formula  space group  system  functional  remark  result
tetragonal ZrFe2P2(001)  I4/mmm, No. 139  slab: large  DFT (r2SCAN)  -  Ead of H using r²SCAN -0.60 eV; Ead of N using r²SCAN -1.23 eV; r2SCAN-calculated ΔΔE_ads(H − N) 0.63 eV
cubic Zr3Al3N  Fd-3m, No. 227  -  hybrid DFT (HSE06)  -  mean atomic volume 16.4 A^3/atom
AgCd2AlS4  I-42m  face: (1 1 2)  a learned potential, on slabs that it relaxed and DFT didn't  -  Wulff-averaged surface energy from slabs optimized by a machine learning interatomic potential without DFT relaxation 0.64 J/m²; percentage area of the dominant form in the equilibrium habit, from slabs optimised with a machine-learned interatomic potential and not DFT 46 %; Wulff shape flatness (MLIP-relaxed slabs, no DFT relaxation) 1; elongation of the Wulff construction from slabs optimized with a machine learning interatomic potential but not with DFT 1.06; sphericity Ψ of the Wulff construction from slabs optimized with a machine-learned interatomic potential and not with DFT 0.94; proportion of the equilibrium habit covered by {112} faces, based on MLP-relaxed slabs without DFT re-relaxation 1 %
monoclinic TlNbOI4  C2, No. 5  -  optB86b-vdW  -  total magnetic moment per atom 0.00 Bohr magnetons per atom
stannite-type Cu2CdSnTe4  -  -  hybrid DFT (HSE06)  -  Nv*K* for holes (HSE06) 1.0; smallest eigenvalue of the HSE06 hole effective mass tensor 0.40 m_e; maximum effective mass of holes over all directions with the HSE06 hybrid functional 0.43 m_e; min[E_VB1(k) − E_VB2(k)] for the top two valence bands near the VBM (HSE06) 0.04 eV; assured valence-band Fermi surface complexity factor Nv*K* from HSE06 1.0; assured valence-band density of states effective mass at the HSE06 level 0.41 m_e
Na3AlTe3  P21/c  -  r²SCAN+rVV10  -  enthalpy of formation -0.96 eV per atom
hexagonal Y5Si3(10-10)  P63/mcm, No. 193  -  DFT (r2SCAN)  -  E_surf 1.39 J/m²
tetragonal Ag2InGaTe4  I-4, No. 82  -  HSE06+D3  -  total magnetic moment per atom 0.00 Bohr magnetons per atom
rhombohedral Ba2BiIrO6(11-20)  R-3, No. 148  -  DFT (r2SCAN)  -  E_surf 0.69 J/m²
orthorhombic YIrGe  Pnma, No. 62  -  r²SCAN+rVV10  -  mean atomic volume 18.5 A^3/atom
trigonal Ti36In18N17F  P-3m1, No. 164  without spin polarization  DFT (r2SCAN)  -  mean atomic volume 14.4 A^3/atom
SrCuBi  P63/mmc  (10-12) surface  DFT (r2SCAN)  -  E_surf 0.66 J/m²
orthorhombic Zr3CBi  Cmcm, No. 63  -  r²SCAN+rVV10  -  ρ 8.51 g/cm^3; ΔE vs. competing phases -43 meV atom⁻¹; cohesive energy (E_coh) 6.38 eV per atom; total density of states (TDOS) at EF 0.45 per eV per atom
G-phase Hf6Co16Ge7  -  -  r²SCAN+rVV10  -  shear modulus 112 GPa; Young's modulus (Y) 281 GPa
Rh3Sn2  P-3m1  -  DFT (r2SCAN)  -  theoretical bandgap 0.00 eV
tetragonal AgMg2GaSe4  I-42m, No. 121  -  hybrid DFT (HSE06)  -  E_form of the lowest-energy stoichiometric antisite pair 0.44 eV
tetragonal Pb2IrO6  P42/mnm, No. 136  -  DFT (r2SCAN)  the magnetic order is undecided  highest magnetic moment on any atom 0.51 μB; volume magnetization μ0M 0.11 T; modulus of the electron spin polarization P(EF) 59 %; energy gain of the FM state over the most stable alternative spin configuration 4 meV per magnetic atom
VFeSi  P-62m  (120) surface  DFT (r2SCAN)  -  E_surf 2.46 J/m²
MnPd5S  P4/mmm  -  r²SCAN+rVV10  -  bulk modulus K 166 GPa
monoclinic Bi3GaTa12O36  Cm, No. 8  without spin polarization  r²SCANh  -  ρ 8.34 g/cm^3
tetragonal Ag2BeSiTe4  I-4, No. 82  -  hybrid DFT (HSE06)  -  mean atomic volume 28.1 A^3/atom
monoclinic Ca2Ti3O8  C2/m, No. 12  -  DFT (r2SCAN)  -  position of the hole polaron level relative to the valence band edge 2.05 eV; self-trapping energy for holes 0.71 eV
triclinic Hg7PtIn32Se24(-121)  P1, No. 1  -  r²SCAN+rVV10  -  E_surf 0.42 J/m²
tetragonal FeAl3 (iron trialuminide)  P42/mnm, No. 136  (111) facet, without spin polarization  r²SCAN+rVV10  -  E_surf 2.04 J/m²